First-principles data

We ran DFT (r2SCAN) on a neutral Ga-on-As antisite defect (site 7 of 8) in ordered Ga₀.₂₅Al₀.₇₅As (space group P3m1, trigonal) (64-atom simulation cell, with respect to the elemental phases) (remark: doubtful) and found that its E_f is 3.10 eV.
We ran r²SCAN+D3(BJ) on a neutral In self-interstitial in In₂GaAlAs₄ (space group I4̄2m, tetragonal) (40-atom simulation cell, with respect to the elemental phases) (remark: doubtful: it includes the strain energy of another functional's geometry) and found that its E_f is 2.64 eV.
We ran hybrid DFT (HSE06) on a neutral W vacancy (site 1 of 2) in Nb5W3 (space group P4/mmm) (32-atom cell, Nb-rich) (remark: doubtful: it includes the strain energy of another functional's geometry) and found that its E_f is 2.79 eV.
We ran PET-MAD-S 1.6 (machine-learned potential) on a neutral P vacancy defect (next to 3 Ru and 6 Y) in YRuP (space group P6̄2m, hexagonal) (27-atom simulation cell, with respect to the elemental phases) and found that its E_f is 3.98 eV.